| crystal | case | functional | remark | result |
|---|---|---|---|---|
| dissociative attachment process e + FeI2(CO) → I + FeI(CO)⁻ in the gas phase | - | B2GP-PLYP-D3(BJ)//ωB97X-D3(BJ) | not checked against measurements | thermochemical threshold at 0 K 0.89 eV |
| gaseous C2H4 | 10 Pa mixed with 100 Pa of N2 | unimolecular rate theory on PBE0-D3(BJ) | the same calculation in ωB97M-V missed its lab check on main-group rates; faster routes may be missing | decadic logarithm of the maximum total rate coefficient for single-step unimolecular decomposition in s⁻¹ at 100 °C -47.0; decadic logarithm of the maximum total rate coefficient for single-step unimolecular decomposition in s⁻¹ at 200 °C -34.0; decadic logarithm of the maximum total rate coefficient for single-step unimolecular decomposition in s⁻¹ at 300 °C -25.5; decadic logarithm of the maximum total rate coefficient for single-step unimolecular decomposition in s⁻¹ at 400 °C -19.6 |
| reaction HiPr-amd* → iPr-amd* + H* on Al/Co-terminated CoAl(110) | HiPr-amd: N,N'-diisopropylacetamidine, iPr-amd: N,N'-diisopropylacetamidinate | harmonic transition-state theory on r2SCAN+rVV10//rev-vdW-DF2 | the same calculation in rev-vdW-DF2 missed its lab check on barriers; the slab's lower magnetic state isn't used | log10 of the reverse rate constant in s⁻¹ at 300 °C, per site at unit coverages 1.0; reactive sticking coefficient at 300 °C (log10) 0.0 |
| glassy InGaZnO4 | O atom (bonded to 2 In, 1 Ga and 1 Zn; 3.70 Å from the defect) at interstitial H (charge +1; as a hydroxyl; nearest metals Zn at 2.5 Å, Zn at 2.5 Å, In at 2.6 Å, In at 2.8 Å and In at 3.1 Å) | HSE06 on r2SCAN geometries | such values missed their lab check; a learned potential made the glass; includes a lasting rearrangement of the glass | ¹⁷O NMR quadrupolar coupling parameter C_Q 1.82 MHz |
| wurtzite AlN alloyed with Mg and Hf at 16.7% and 16.7% of the cation sites, respectively | (0001) film, ε_xx = ε_yy = -1%, single SQS cell (Al32Mg8Hf8N48) | DFT-LDA | the same calculation in r2SCAN+rVV10 missed its lab check | k_t² 16.2 % |
| free-standing HfO2 slab (parent phase: polar orthorhombic Pca21, orientation: (011), cation layers: 8) | polar axis [001], F-substituted surfaces, 1 O per 37 Å² on each face exchanged for 2 F apiece | r2SCAN+rVV10 | not checked against measurements; it may have no barrier to the lower form; only metastable; the k-mesh can miss a band edge | ionization potential of the positively poled surface 7.15 eV; ionisation potential at the negatively polarised face 8.46 eV; P+ surface electron affinity 3.27 eV; EA (negative polar face) 4.59 eV; calculated band gap E_g (counting any surface states) 3.88 eV |
| carbon ingress at the (100) face of palladium | C at 1.6 at./nm², from its strongest binding site on the surface to its strongest within 2.15 Å below it | r2SCAN+rVV10 on rescaled rev-vdW-DF2 geometries | - | overall energy barrier without zero-point correction 1.43 eV |
| Ge(100)-(2×1) with coadsorbed OH and H (one pair per dimer, all OH along one edge of the dimer row) | band of the bend of OH bonded to Ge (mixed with the rock of CH3 bonded to N; one mode per cell) at the reacting site after the step O-H* + Hf(NMe2)4 → O-Hf(NMe2)3* + HNMe2, 1.3 nm² per periodic cell | DFT (PBEsol) | the product may have lower forms | harmonic vibrational frequency 1066 cm⁻¹ |
| GeH2(SiH3)-H + OH⁻ (aqueous Ge-H cleavage, SiGe cluster model) | 1 M etchant, +3 explicit H2O, direct reaction, no adduct formed | PBE0-D3(BJ)/SMD//B3LYP-D4 | this method missed its lab check; ωB97M-V's barriers for Ge and SiGe are far above those from measured etch rates | ΔG‡ at 25 °C (maximum rise in G from the reactants or any prior minimum) 121.8 kJ/mol; log10 k (Eyring, per bond, k in s⁻¹, 25 °C, 1 M etchant) -8.5 |
| regular Si-Si bond with added H near the interface of nitrided SiO2 on Si(001) | 1.2 Å from interface 1 on the Si side | r2SCAN meta-GGA | one site in one model; the defect moves or rebonds away from this site; not checked against measurements | hydrogen binding energy (positive when bound, relative to the free atom) for a charge-conserving reaction at q = 0 1.60 eV |
| amorphous In-Ga-Zn oxide (In:Ga:Zn = 1:1:2) | O atom (bonded to 2 In and 2 Zn; 3.25 Å from the defect) at an O vacancy holding two H (charge 0; as two H on metals; the missing O was bonded to 2 In and 2 Zn; nearest metals Zn at 2.1 Å, Zn at 2.2 Å, In at 2.2 Å, In at 2.5 Å and Zn at 3.5 Å) | HSE06 on r2SCAN geometries | such values missed their lab check; a learned potential made the glass | ¹⁷O NMR quadrupolar coupling parameter C_Q -1.37 MHz |
| elementary step Mo(C2H5)I3* + * → Mo(C2H4)I3* + H* on Mo(110) | - | RPBE//rev-vdW-DF2 | this method puts whole depositions too far uphill | energy change of the surface reaction, each species adsorbed on its own -0.38 eV |
| CH3CHCH3* → CH3CHCH2* + H* on the Si-terminated C54-TiSi2(111) surface | - | RPBE//rev-vdW-DF2 | not checked against measurements | energy change of the surface reaction, each species adsorbed on its own 0.62 eV |
| the reaction CH2CNC* → CH2C* + CN* on Co(0001) | - | r2SCAN+rVV10//rev-vdW-DF2 | not checked against measurements | energy change of the surface reaction, each species adsorbed on its own -1.02 eV |
| gaseous SiMe(iPr) | name: isopropyl(methyl)silicon | ωB97M-V//ωB97X-D3(BJ) | not checked against measurements | AIE 7.51 eV |
| the fourth transition state in the aqueous cleavage of the Si-N bond of Si(NHSiH3)F2-NHSiH3 (a cluster model of silicon nitride) by water | 3 further explicit waters, in pure water, associative path; at this point: Si-N breaks | ωB97M-V/SMD//B3LYP-D4 | - | bond order (Wiberg) of the Si–N linkage to the departing fragment 0.19; IAO partial charge of the central Si 1.94 e; IAO charge on the leaving N -0.98 e |
| the reaction CO* → C* + O* on Mo/Si-terminated tetragonal MoSi2(110) | - | rev-vdW-DF2 | a much lower path may exist | C-O bond length in the transition state (breaking bond) 1.87 Å; TS imaginary mode frequency with a frozen slab (absolute value) 371 cm⁻¹; Bader charge on the adsorbate in the transition state (net) -2.33 e; zero-point energy correction to the forward activation energy -0.05 eV |
| nitrogen incorporated in place of oxygen in an amorphous oxide of In, Ga and Zn in the atomic ratio 2:1:3 | on O site, pre-defect bond distances to Zn/In/In = 1.89/2.05/2.12 Å, E_C − E_F = 0, w.r.t. ½N2 and ½O2 | DD-PBE0 | a learned potential made the glass; not checked against measurements, and a related check on crystals missed; a single hole may be bound too weakly; one site in one model | formation energy of the defect in the 0 charge state 4.63 eV |
| non-polar orthorhombic (Pbcn) HfO2 with N on 3.12% of the anion sites and compensating vacancies on 1.56% of the O sites | stress-free, Hf32O61N2 cell | r2SCAN+rVV10 | not checked against measurements | E − E_Pca2_1 94.7 meV per formula unit |
| β-Si3N4 | defect pair of a Si-on-N antisite and a N-site vacancy (SiN–VN), q = +1, point group C1 | PBEsol at r2SCAN's lattice | - | Si–N bond length at the defect 1.946 Å |
| cyclo[CCCH2CCHCHCHCH]* → cyclo[CCCH2CCCHCHCH]* + H* on Al/Ir-terminated IrAl(110) | - | RPBE//rev-vdW-DF2 | - | activation barrier relative to the adsorbed reactant 0.82 eV |
| elementary step CH3C(C)C(CH2)(CH3)O* + * → CH3C(C)C(CH)(CH3)O* + H* on Ru(0001) | - | r2SCAN+rVV10//rev-vdW-DF2 | not checked against measurements | energy change of the surface reaction, each species adsorbed on its own -0.07 eV |
| single Rh adatom at an Si-substituted A-type step of Rh(111), with every second edge atom replaced by Si | - | RPBE | the same calculation in r2SCAN+rVV10 missed its lab check on barriers; the adatom is metastable, as it's lower once it enters or rearranges the surface; the added element's arrangement is assumed | terrace hopping barrier, upper terrace 0.128 eV; step-edge diffusion barrier (hopping along the step's foot) 0.823 eV; energy barrier for an adatom at the upper step edge to hop down to the lower terrace 0.556 eV; step-edge (Ehrlich–Schwoebel) barrier for interlayer hopping, descent saddle minus terrace saddle -0.319 eV; push-out barrier for step descent, from the upper edge 0.094 eV; E_ES (exchange), descent saddle relative to terrace saddle -0.781 eV |
| addition MoO2F2(g) + HI(g) → MoO(OH)F2I(g) | - | ωB97X-D3(BJ) | - | Hirshfeld partial charge on the Mo atom of the first reactant 1.10 e; length of the reacting H–I bond in the second reactant 1.61 Å; Mayer bond order in reactant 2 of the H–I bond involved in the reaction 0.99 |